Simulation summary

## Ti2In2N (R-3m), neutral N_i defect, 35-atom cell
DFT-r2SCAN results
density of states within about 0.4 eV of the Fermi energy: 0.457 states/eV per atom

## MnFe3Co2Ni4 (Pmm2)
DFT-PBEsol results
remark: doubtful
density of states within about 0.4 eV of the Fermi energy: 1.097 states/eV per atom
spin polarisation of the electronic states near the Fermi level: -32.48 %
Voigt–Reuss–Hill shear modulus: 114.4 GPa
polycrystalline Young's modulus (Hill): 290.0 GPa
largest on-site spin moment: 2.615 Bohr magnetons
mixing energy relative to MnFe5Ni4 and MnCo5Ni4 in the Pmmm structure: -0.976 meV per atom

## Ni4AuIn (F-43m)
HISS results
remark: not the ground state; doubtful
density of states within about 0.4 eV of the Fermi energy: 0.567 states/eV per atom

## La5Ir2Sn (Fmmm), neutral Sn_i defect, 32-atom cell
DFT-HSE06 results
density of states within about 0.4 eV of the Fermi energy: 0.662 states/eV per atom

## hafnium tritelluride (HfTe3) (P2_1/m), S_Te defect (site 1 of 3), 1 in 24
rev-vdW-DF2 results
density of states within about 0.4 eV of the Fermi energy: 0.288 states/eV per atom

## Ru2CoNi3Al6 (P3m1), neutral V_Ni defect (site 1 of 3), 36-atom cell
rev-vdW-DF2 results
density of states within about 0.4 eV of the Fermi energy: 0.447 states/eV per atom

## RuO2 (P42/mnm)
r2SCAN-L results
density of states within about 0.4 eV of the Fermi energy: 0.657 states/eV per atom

## Co2NiCuAl4 (Pmm2), Mn_Co defect (site 2 of 2), 1 in 8
r2SCAN+SOC results
density of states within about 0.4 eV of the Fermi energy: 0.416 states/eV per atom

## Ti3Sn (Pm-3m), Zr_Sn defect, 1 in 8
r2SCAN+rVV10 results
density of states within about 0.4 eV of the Fermi energy: 1.262 states/eV per atom

## LaYSbBi (R3m), Zr substituting for La, 14.3% Zr
r2SCAN+SOC results
density of states within about 0.4 eV of the Fermi energy: 0.201 states/eV per atom

## GeSi6C6Sn (Cm), neutral V_Si defect (site 2 of 6), 28-atom cell
DFT-r2SCAN results
density of states within about 0.4 eV of the Fermi energy: 0.030 states/eV per atom

## NpSi3 (P4/mmm)
DFT (LDA) results
density of states within about 0.4 eV of the Fermi energy: 1.168 states/eV per atom
largest on-site spin moment: 1.862 Bohr magnetons

## WMoGeSi3 (P4mm), Ga substituting for Si (next to 4 Ge, 1 Mo, 1 Si and 4 W), 1 in 12
DFT (LDA) results
density of states within about 0.4 eV of the Fermi energy: 0.224 states/eV per atom

## MgCu2SnTe4 (P-42m), I substituting for Te, 1 in 16
v2-sregTM results
remark: doubtful: the average over energy may be far from the value at the Fermi level itself, and can even change the other way
density of states within about 0.4 eV of the Fermi energy: 0.165 states/eV per atom

## Cu2HgGeSe2Te2 (C2), As_Te defect, 1 in 8
BEEF-vdW results
density of states within about 0.4 eV of the Fermi energy: 0.305 states/eV per atom

## BaCu (R-3m), neutral V_Ba defect, 28-atom cell
optPBE-vdW results
remark: doubtful: the average over energy may be far from the value at the Fermi level itself, and can even change the other way
density of states within about 0.4 eV of the Fermi energy: 0.781 states/eV per atom

## RhPtNiAl3 (P4mm)
DFT-PBEsol results
density of states within about 0.4 eV of the Fermi energy: 0.394 states/eV per atom

## Y4CSeS2 (P2/m)
DFT-HSE06 results
density of states within about 0.4 eV of the Fermi energy: 0.235 states/eV per atom

## CrIrPt2 (P4/mmm), Zn substituting for Pt, 1 in 16
DFT-r2SCAN results
density of states within about 0.4 eV of the Fermi energy: 0.923 states/eV per atom
spin polarisation of the electronic states near the Fermi level: 47.84 %
total spin moment m_s of the cell: 20.28 Bohr magnetons
largest on-site spin moment: 3.012 Bohr magnetons

## PtPb2 (I4/mcm), Bi_Pb defect, 1 in 16
WC results
density of states within about 0.4 eV of the Fermi energy: 0.486 states/eV per atom

## Ba3Zn4Si4 (Immm), neutral Zn_i defect, 33-atom cell
DFT-PBEsol results
density of states within about 0.4 eV of the Fermi energy: 0.326 states/eV per atom

## CaLa2RhS5O (P1)
DFT-HSE06 results
density of states within about 0.4 eV of the Fermi energy: 0.107 states/eV per atom

## SrPd2Bi2 (P-1), neutral Sr_Bi defect (4-fold site), 30-atom cell
optB88-vdW results
density of states within about 0.4 eV of the Fermi energy: 0.467 states/eV per atom

## Mg4Zn3 (P6_3/m)
DFT-r2SCAN results
density of states within about 0.4 eV of the Fermi energy: 0.286 states/eV per atom

## TiCuAl5 (R3m), Zn_Al defect (site 4 of 5), 1 in 20
DFT (LDA) results
density of states within about 0.4 eV of the Fermi energy: 0.574 states/eV per atom

## ZrNiAl (P-62m), Au_Ni defect (6-fold site), 16.7% Au
DFT (LDA) results
density of states within about 0.4 eV of the Fermi energy: 0.669 states/eV per atom

## Ti2Pt2Pd (P4/mbm)
DFT-r2SCAN results
density of states within about 0.4 eV of the Fermi energy: 0.632 states/eV per atom

## SnPtSe4 (P-3m1)
DFT-r2SCAN results
density of states within about 0.4 eV of the Fermi energy: 0.109 states/eV per atom

## Mg2RhAu (Fm-3m)
DFT-PBEsol results
density of states within about 0.4 eV of the Fermi energy: 0.388 states/eV per atom

## Hf2Pt2Se5Te3 (Pm), Cl_Se defect (site 3 of 5), 1 in 10
HSE06+D3(BJ) results
density of states within about 0.4 eV of the Fermi energy: 0.144 states/eV per atom

## ZrTiTa2N4 (Pmm2)
r2SCAN+SOC results
density of states within about 0.4 eV of the Fermi energy: 0.356 states/eV per atom

## MnP-type WP (Pnma), Bi substituting for P, 1 in 16
r2SCAN+D3(BJ) results
density of states within about 0.4 eV of the Fermi energy: 0.455 states/eV per atom